Simulation summary

formula & space group & case & theory & remark & result \\
\hline
CuSr$_{2}$O$_{4}$ & I4/mmm & - & LDA & doubtful & near-Fermi-level density of states (DOS, window half-width ≈ 0.2 eV) 0.434 states/eV per atom \\
NbTaHf$_{2}$C$_{4}$ & C2/m & - & AM05 & - & near-Fermi-level density of states (DOS, window half-width ≈ 0.2 eV) 0.298 states/eV per atom \\
NiFe$_{5}$ (11$\bar{2}$0) & R$\bar{3}$m & 5.8 Å thick film & PBE & - & near-Fermi-level density of states (DOS, window half-width ≈ 0.2 eV) 0.997 states/eV per atom; electron spin polarization in an energy window around E$_{F}$ -48.57 %; maximum spin magnetic moment on a single atom 2.767 μ_B \\
hexagonal close-packed elemental cadmium (10$\bar{1}$1) & - & 14.3 Å thick film & PBE & doubtful: the cells may differ in a second way, such as a distortion that only some of them made, so their differences needn't come from the stated change & near-Fermi-level density of states (DOS, window half-width ≈ 0.2 eV) 0.315 states/eV per atom \\
AgCuAl2 & P4mm & (110) surface, 7.9 Å film & SCAN & - & near-Fermi-level density of states (DOS, window half-width ≈ 0.2 eV) 0.368 states/eV per atom \\
TaSSe & P6$_{3}$mc & two-dimensional structure, 2 ML & PBE+D3(BJ) & - & near-Fermi-level density of states (DOS, window half-width ≈ 0.2 eV) 0.794 states/eV per atom \\
TiSi$_{2}$ (titanium disilicide) & - & slab model of the (010) surface, film thickness ~10 Å & PBEsol & - & near-Fermi-level density of states (DOS, window half-width ≈ 0.2 eV) 0.544 states/eV per atom \\
Cr & - & (001) film, about 10 Å thick, with Ni for the outermost Cr & PBEsol & - & near-Fermi-level density of states (DOS, window half-width ≈ 0.2 eV) 1.212 states/eV per atom; electron spin polarization in an energy window around E$_{F}$ -2.57 %; maximum spin magnetic moment on a single atom 0.542 μ_B \\